Computed values

A (100)-oriented surface of tetragonal In<sub>2</sub>AlP<sub>3</sub> in I-4m2 (In<sub>2</sub>AlP<sub>3</sub>-terminated, with In<sub>2</sub>AlP<sub>3</sub> beneath) was studied in r²SCAN, where its Δz of surface In (positive away from the slab center) equals -0.42 Å and its Δz of surface Al (positive away from the slab center) equals -0.47 Å.

A (01-12)-oriented surface of rhombohedral SrGa<sub>3</sub>(BO<sub>3</sub>)<sub>4</sub> in R32 (GaB-terminated, with 2 O beneath) was studied in r²SCAN, where its E<sub>vac</sub> − E<sub>F</sub> equals 6.6 eV.

A (001)-oriented surface of tetragonal CuIn<sub>3</sub>As<sub>2</sub>Se<sub>2</sub> in P-4m2 (terminated by a half layer of Cu, with Se beneath) was studied in r²SCAN+rVV10, where its mean in-plane tensile surface stress equals 0.1 N/m.

As on N's site next to interstitial Be in wurtzite GaN in P63mc was studied in HSE, where its binding energy of the complex (energy released on pairing) for (As<sub>N</sub>–Be<sub>i</sub>)[+2] formed from As<sub>N</sub>[0] + Be<sub>i</sub>[+2] equals 0.10 eV.

Within r²SCAN+U, a (103)-oriented surface of tetragonal Ca<sub>3</sub>Mn<sub>2</sub>O<sub>6</sub> in I4/mmm (Ca-terminated, with 2 O beneath) is found to have a surface energy per unit area of 1.2 J/m^2.

Within r²SCAN, the chlorine-hydrogen pair (Cl<sub>O</sub>–H<sub>i</sub>) in α-Al<sub>2</sub>O<sub>3</sub> (remark: at or just beyond a band edge in HSE06) is found to have an ε(0/−2) − E<sub>v</sub> of 7.52 eV.

Within r²SCAN, the (100) surface of HfP2 in Pnma (ending in P over P and Hf) is found to have a Δz of surface P (positive away from the slab center) of -0.17 Å.

Within r²SCAN with HSE06 band edges, a substitutional aluminum impurity at the titanium site in monoclinic BaMg<sub>3</sub>TiN<sub>4</sub> in Cm (remark: further charges may be stable) is found to have a number of unpaired electrons in the 0 charge state of 1 and a number of unpaired electrons in the -1 charge state of 0.00.

Ge on Si's site next to N on Si's site in diamond cubic Si in Fd-3m was studied in r²SCAN, where its binding energy of the complex (energy released on pairing) for (Ge<sub>Si</sub>–N<sub>Si</sub>)[+1] formed from Ge<sub>Si</sub>[0] + N<sub>Si</sub>[+1] equals 0.02 eV, its binding energy of the complex (energy released on pairing) for (Ge<sub>Si</sub>–N<sub>Si</sub>)[0] formed from Ge<sub>Si</sub>[0] + N<sub>Si</sub>[0] equals 0.15 eV and its binding energy of the complex (energy released on pairing) for (Ge<sub>Si</sub>–N<sub>Si</sub>)[−1] formed from Ge<sub>Si</sub>[0] + N<sub>Si</sub>[−1] equals 0.21 eV.

A substitutional magnesium impurity at the copper site in tetragonal CuIn<sub>2</sub>PS<sub>2</sub> in I-4m2 was studied in HSE, where its ε(+1/0) − E<sub>v</sub> equals 0.97 eV and its E<sub>c</sub> − ε(+1/0) equals 0.01 eV.

Within r²SCAN+rVV10, a (100)-oriented surface of monoclinic Sr<sub>3</sub>Pd<sub>2</sub>Sb<sub>4</sub> in C2/m (Sb-terminated, with Sb beneath and, on the other side, Sr-terminated, with Pd beneath) is found to have an averaged surface energy E<sub>surf</sub> of 0.87 J/m^2 and a mean direction-averaged surface stress (tensile positive) of 0.4 N/m.

Within r²SCAN+rVV10, a (010)-oriented surface of beta-TeO<sub>2</sub> (O-terminated, with Te, O and O beneath) is found to have a surface energy per unit area of 0.4 J/m^2.